Formula, System, Theory, Remark, Result
"In-Ga-Zn oxide (amorphous, 1:3:6 metal atomic ratio)", "Zn atom (neighbours O at 1.91, 1.93, 1.99 and 2.05 Å; nearest metal Ga at 2.87 Å), defect-free, melt-quenched sample 4", DFT-r2SCAN, not checked against measurements; a learned potential made the glass, initial-state Zn 1s binding-energy shift (relative to its element's mean in the defect-free film) -0.30 eV
low-density amorphous structure of InGaZnO₄ at 5.53 grams per cubic centimetre, "Zn atom (bonded to 4 O; 3.61 Å from the defect) at interstitial H (charge -1; as H on metal; nearest metals Zn at 1.7 Å, Zn at 1.9 Å, Zn at 2.1 Å, Ga at 2.7 Å and Zn at 2.7 Å)", DFT-r2SCAN, "not checked against measurements; a learned potential made the glass; usually not the lowest form at this charge; without the cell's charged background, about 0.2 eV higher per unit of positive charge; with the core hole its sign may differ", initial-state Zn 1s binding-energy shift (relative to its element's mean in the defect-free film) -0.73 eV; initial-state Zn 1s binding-energy shift (relative to the same atom without the defect) -0.19 eV
amorphous In-Zn oxide (In:Zn = 1:2), "Zn atom (bonded to 4 O; 3.84 Å from the defect) at an O vacancy holding one H (charge +1; as H on metal; the missing O was bonded to 1 In and 2 Zn; nearest metals Zn at 1.9 Å, In at 2.0 Å, Zn at 2.0 Å, In at 3.2 Å and Zn at 3.3 Å)", DFT-r2SCAN, "not checked against measurements; a learned potential made the glass; without the cell's charged background, about 0.2 eV higher per unit of positive charge; with the core hole its sign may differ", initial-state Zn 1s binding-energy shift (relative to its element's mean in the defect-free film) 0.26 eV; initial-state Zn 1s binding-energy shift (relative to the same atom without the defect) 0.05 eV
a-InZnO (In:Zn = 1:5), "Zn atom (bonded to 4 O; 3.89 Å from the defect) at an O vacancy (charge +2; the missing O was bonded to 4 Zn; nearest metals Zn at 1.9 Å, Zn at 2.0 Å, Zn at 2.1 Å, Zn at 2.5 Å and Zn at 2.9 Å)", DFT-r2SCAN, "not checked against measurements; a learned potential made the glass; without the cell's charged background, about 0.2 eV higher per unit of positive charge; with the core hole its sign may differ", initial-state Zn 1s binding-energy shift (relative to its element's mean in the defect-free film) 0.17 eV; initial-state Zn 1s binding-energy shift (relative to the same atom without the defect) -0.08 eV
amorphous In-Ga-Zn oxide (In:Ga:Zn = 1:1:4), "Zn atom (bonded to 4 O; 3.37 Å from the defect) at interstitial H (charge -1; as H on metal; nearest metals Zn at 1.6 Å, Zn at 2.0 Å, Zn at 2.5 Å, Zn at 2.7 Å and Zn at 3.1 Å)", DFT-r2SCAN, "not checked against measurements; a learned potential made the glass; usually not the lowest form at this charge; without the cell's charged background, about 0.2 eV higher per unit of positive charge; with the core hole its sign may differ", initial-state Zn 1s binding-energy shift (relative to its element's mean in the defect-free film) -0.42 eV; initial-state Zn 1s binding-energy shift (relative to the same atom without the defect) -0.24 eV
"In-Ga-Zn oxide (amorphous, 1:1:2 metal atomic ratio)", "Zn atom (bonded to 4 O; 3.95 Å from the defect) at interstitial H (charge +1; as a hydroxyl; nearest metals Zn at 2.6 Å, In at 2.6 Å, In at 2.8 Å, Zn at 2.8 Å and Ga at 3.0 Å)", DFT-r2SCAN, "not checked against measurements; a learned potential made the glass; without the cell's charged background, about 0.2 eV higher per unit of positive charge; with the core hole its sign may differ", initial-state Zn 1s binding-energy shift (relative to its element's mean in the defect-free film) -0.24 eV; initial-state Zn 1s binding-energy shift (relative to the same atom without the defect) -0.28 eV
"In-Ga-Zn oxide (amorphous, 5:1:6 metal atomic ratio)", "Zn atom (bonded to 4 O; 2.25 Å from the defect) at an O vacancy (charge +2; the missing O was bonded to 2 In and 2 Zn; nearest metals In at 2.2 Å, Zn at 2.2 Å, Zn at 2.2 Å, In at 2.3 Å and Zn at 3.6 Å)", DFT-r2SCAN, "not checked against measurements; a learned potential made the glass; includes a lasting rearrangement of the glass; without the cell's charged background, about 0.2 eV higher per unit of positive charge; with the core hole its sign may differ", initial-state Zn 1s binding-energy shift (relative to its element's mean in the defect-free film) 0.20 eV; initial-state Zn 1s binding-energy shift (relative to the same atom without the defect) -0.04 eV
a-InZnO (In:Zn = 1:3), "Zn atom (bonded to 3 O and 1 H; to 3 O without the defect; 1.65 Å from the defect) at interstitial H (charge -1; as H on metal; nearest metals Zn at 1.6 Å, Zn at 1.7 Å, In at 2.7 Å, Zn at 2.7 Å and In at 2.8 Å)", DFT-r2SCAN, "not checked against measurements; a learned potential made the glass; usually not the lowest form at this charge; without the cell's charged background, about 0.2 eV higher per unit of positive charge; with the core hole its sign may differ", initial-state Zn 1s binding-energy shift (relative to its element's mean in the defect-free film) 0.69 eV; initial-state Zn 1s binding-energy shift (relative to the same atom without the defect) -0.51 eV
"In-Ga-Zn oxide (amorphous, 3:1:2 metal atomic ratio)", "Zn atom (bonded to 4 O; 3.32 Å from the defect) at interstitial H (charge -1; as a hydroxyl; nearest metals Zn at 2.5 Å, Ga at 2.9 Å, In at 2.9 Å, Ga at 2.9 Å and In at 3.0 Å)", DFT-r2SCAN, "not checked against measurements; a learned potential made the glass; it may ionize in a larger cell; metals trap two of the electrons, and in HSE06 such forms are almost never as stable as charge +1; without the cell's charged background, about 0.2 eV higher per unit of positive charge; with the core hole its sign may differ", initial-state Zn 1s binding-energy shift (relative to its element's mean in the defect-free film) 0.29 eV; initial-state Zn 1s binding-energy shift (relative to the same atom without the defect) 0.37 eV
a-GaZnO (Ga:Zn = 1:5), "Zn atom (bonded to 4 O; 3.95 Å from the defect) at interstitial H (charge -1; as a hydroxyl; nearest metals Ga at 2.4 Å, Zn at 2.5 Å, Zn at 2.5 Å, Zn at 2.6 Å and Zn at 3.0 Å)", DFT-r2SCAN, "not checked against measurements; a learned potential made the glass; it may ionize in a larger cell; metals trap two of the electrons, and in HSE06 such forms are almost never as stable as charge +1; includes a lasting rearrangement of the glass; without the cell's charged background, about 0.2 eV higher per unit of positive charge; with the core hole its sign may differ", initial-state Zn 1s binding-energy shift (relative to its element's mean in the defect-free film) -0.81 eV; initial-state Zn 1s binding-energy shift (relative to the same atom without the defect) 0.03 eV
"In-Ga-Zn oxide (amorphous, 2:1:1 metal atomic ratio)", "Zn atom (bonded to 4 O; 3.05 Å from the defect) at interstitial H (charge -1; as H on metal; nearest metals In at 1.8 Å, In at 2.3 Å, Zn at 2.4 Å, Zn at 3.0 Å and Zn at 3.1 Å)", DFT-r2SCAN, "not checked against measurements; a learned potential made the glass; usually not the lowest form at this charge; without the cell's charged background, about 0.2 eV higher per unit of positive charge; with the core hole its sign may differ", initial-state Zn 1s binding-energy shift (relative to its element's mean in the defect-free film) -0.24 eV; initial-state Zn 1s binding-energy shift (relative to the same atom without the defect) -0.28 eV